Calculated properties

- LuMoN3 (Cmcm): DFT (PBEsol) mean electron effective mass 0.71 electron masses
- PbZn3TeSSe2 (Cm): DFT (r2SCAN) mean electron effective mass 0.26 electron masses
- Pb2Sn2ZnTe5 (lead tin zinc telluride) (P3m1): r²SCAN+SOC (remark: doubtful) mean electron effective mass 0.30 electron masses
- ZnZrO3 (Pnma): r²SCAN-L mean electron effective mass 0.45 electron masses
- Ag2CdSnSeS3 (Pm): HISS mean electron effective mass 0.22 electron masses
- BaAs2P (C2/m): HLE17 mean electron effective mass 0.50 electron masses
- In3TeS2 (C2/m): r²SCAN+rVV10 mean electron effective mass 0.15 electron masses
- KBa2SbO5 (Immm): r²SCAN+rVV10 mean electron effective mass 0.45 electron masses
- Ca4As2BrI (R-3m): DFT (r2SCAN) mean electron effective mass 0.46 electron masses
- Cs2K2OBr2 (I4/mmm): SCAN mean electron effective mass 0.39 electron masses
- Ba2ScTaO6 (barium scandium tantalum oxide) (P4/mmm): LAK mean electron effective mass 0.66 electron masses
- Sr3Sc2O6 (strontium scandium oxide) (I4/mmm): DFT (r2SCAN) mean electron effective mass 1.31 electron masses
- CsVOBr2Cl2 (C2): DFT (PBEsol) (remark: doubtful) mean electron effective mass 3.48 electron masses
- CaAl2TiO6 (calcium aluminum titanium oxide) (R3): AM05 (remark: doubtful) mean electron effective mass 3.15 electron masses
- Hf2SSe3 (Pm): rev-vdW-DF2 mean electron effective mass 0.47 electron masses
- CaCd2ZnSe4 (calcium cadmium zinc selenide) (R3m): DFT (r2SCAN) mean electron effective mass 0.14 electron masses